At the r2SCAN level, a Zn atom (bonded to 4 O; 3.61 Å from the defect) at interstitial H (charge -1; as a hydroxyl; nearest metals Zn at 2.5 Å, Ga at 2.5 Å, Zn at 2.5 Å, Ga at 2.7 Å and Zn at 3.0 Å) in amorphous In-Ga-Zn-O (In:Ga:Zn = 1:3:6) (remark: not checked against measurements; a learned potential made the glass; metals trap two of the electrons, and in HSE06 such forms are almost never as stable as charge +1; includes a lasting rearrangement of the glass; without the cell's charged background, about 0.2 eV higher per unit of positive charge; with the core hole its sign may differ) shows an initial-state Zn 1s binding-energy shift (relative to its element's mean in the defect-free film) of -0.27 eV and an initial-state Zn 1s binding-energy shift (relative to the same atom without the defect) of 0.19 eV.

At the ωB97X-D3(BJ) level, the gas-phase reaction SnH2Cl2 + H2 → SnH3Cl + HCl shows an activation entropy at 298 K and 1 bar (from separated reactants, singlet path) of -110.9 J/(mol K) and a zero-point contribution to the activation enthalpy (from separated reactants, singlet path) of 7.8 kJ/mol.

According to RPBE on r²SCAN geometries, rhenium incorporated on the niobium sublattice (Re_{Nb}) in tetragonal Al3Nb (space group #139) (Δμi ≤ 0 and vacancy E_f ≥ 0 as the only bounds on the rich limits, no limits from other compounds) (remark: not checked against measurements) has a solution energy (Nb-rich, Re from bulk Re) of 1.24 eV and a solution energy (Al-rich, Re from bulk Re) of -0.43 eV.

At the r²SCAN+rVV10 level, the reaction Si-O + NH3 → Si-NH2 + H-O of one molecule with one Si-O bond in Hf2Si2O5N2 in non-crystalline form (at one 1.6 Å bond picked as typical, with the attacked Si bonded to 2 O and 2 N, and the leaving O to 1 Si and 2 Hf at angles of 94° and 154° to the bond, at the transition state) (remark: a learned potential made the glass; other bonds change too; the highest of 3 saddles; a higher saddle may lie on the way) shows a Bader charge of the attacked Si of 3.12 e, a Bader charge of the leaving O of -1.42 e, a Bader charge of the molecule's N of -1.66 e and a Bader charge of the transferred H of 0.64 e.

According to PBEsol, a random distribution of Ge on the Al sublattice of tetragonal Al2Cu (space group #140) (c = 6.2/100 per lattice site, or 9% relative to Al sites only) has a density of states at the Fermi level of 0.31 states/(eV atom).

At the r²SCAN+rVV10//rev-vdW-DF2 level, the reaction Al(CH3CH(CH2)CH3)2(Cp)* → Al(CH3CH(CH2)CH3)(Cp)* + CH3CH(CH2)CH3* on Al/Rh-terminated RhAl(110) (remark: the same calculation in rev-vdW-DF2 missed its lab check; an adsorbate's ring lies on the surface, and has nearly left its metal) shows an activation barrier from the adsorbed reactant of 0.34 eV.

At the HSE06-D3(BJ)//r²SCAN+rVV10 level, the ligand transfer F* + Hacac → acac* + HF, which hands acac to a top Al atom (originally bonded to 5 F) on (11-20) facet of α-AlF3 (surface area of 1.39 nm² per cell) (remark: r2SCAN+rVV10 missed its lab check on barriers; a lower path may exist; the product has a lower form; the saddle may be that of another motion) shows an overall barrier (largest rise from any state to a later one, desorption included) of 1.41 eV.

According to HSE06, cadmium incorporated on the tin sublattice (Cd_{Sn}) in rutile SnO2 (charge 0, spin 1, about D2h symmetry, nucleus: Sn with 6 O at 2.06 Å, 3.72 Å from the atom with the most spin, mean of 4 alike) has a net spin on the atom (in its Voronoi cell) of -0.001 electrons.

At the r²SCAN on HSE06 geometries level, osmium incorporated on the silicon sublattice (Os_{Si}) in β-Si3N4 (charge +1, spin 1/2, about Cs symmetry, nucleus: N with 2 Si at 1.75 Å and 1 Os at 1.96 Å, 1.96 Å from the atom with the most spin) (remark: in a test radical the isotropic part was over 25% off the all-electron value) shows an isotropic ¹⁴N hyperfine coupling a of -1.88 MHz and an axial ¹⁴N hyperfine coupling b (A∥ = a + 2b) of 1.23 MHz.

According to HISS, H_i near the a-Al2O3/1L-MoS2 interface (0.4 Å into the monolayer MoS2 from interface 2, bonded to 1 S at charge +1, bonded to 1 S at charge -1, Fermi level at the VBM of monolayer MoS2, against H2 molecules) (remark: one site in one model; not checked against measurements) has a formation energy (charge +1) of -0.17 eV, a formation energy (charge 0) of 1.38 eV and a formation energy (charge -1) of 3.27 eV.

According to rev-vdW-DF2, the surface reaction SiCl2N(CH3)2(ads) → SiClN(CH3)2(ads) + Cl(ads) on ScSi(010) with mixed Sc/Si termination (c < a < b) (remark: this method missed its lab check; the saddle has no imaginary mode on a rigid slab) has an activation barrier from the adsorbed reactant of 0.00 eV.

According to HSE06, the complex formed by manganese incorporated on the gallium sublattice and germanium incorporated on the gallium sublattice (Mn_{Ga}–Ge_{Ga}) in wurtzite GaN (charge +1, spin 2, about C1 symmetry, nucleus: Ga with 4 N at 1.93 to 1.97 Å, 3.18 Å from the atom with the most spin) (remark: the isotropic part lacks core polarization) has a principal ⁶⁹Ga hyperfine value (smallest in size) of 16.4 MHz, a principal ⁶⁹Ga hyperfine value (middle in size) of 16.8 MHz and a principal ⁶⁹Ga hyperfine value (largest in size) of 20.2 MHz.

According to LDA on r²SCAN+rVV10 geometries, a freestanding ZrO2 membrane with (101) faces and 8 cation layers, derived from the monoclinic P21/c polymorph (adsorbate density 3 H2O/42 Å² on each face) (remark: not checked against measurements) has an energy relative to the bulk monoclinic (P21/c) phase and free H2O at 0 K of -68.9 meV per cation.

At the rev-vdW-DF2 on r²SCAN+rVV10 geometries level, one He atom in Na2Si2O5 in non-crystalline form (at one cell's bottleneck, in a ring of 3 Na, 2 Si and 5 O atoms, centred 1.96 Å from the nearest atom of the undisturbed glass, closest contact He to Na 2.12 Å) (remark: not checked against measurements; a learned potential made the glass) shows a barrier to permeation (highest point of the easiest path through the glass, relative to the free gas) of 0.48 eV and a barrier to diffusion (highest point of the easiest path through the glass, relative to the lowest site) of 0.51 eV.

At the DD-r²SCAN level, N on O's site in ZrSiO4 (space group I41/amd) (net spin 0 μB at charge +1 and 1 μB at charge 0) (remark: one charge is never the lowest (negative U); the same atoms are lower as another defect) shows a mass-weighted displacement ΔQ between the charge states (+1/0) of 5.50 amu^½ Å and a largest displacement of an atom between the charge states (+1/0) of 0.89 Å.

At the optB88-vdW//rev-vdW-DF2 level, ZrF2 adsorbed on Si-terminated ZrSi2(021) (axes c < a < b) (remark: the same calculation in rev-vdW-DF2 missed its lab check) shows a formation energy (against Zr(s), HF(g) and H2(g)) of -4.65 eV.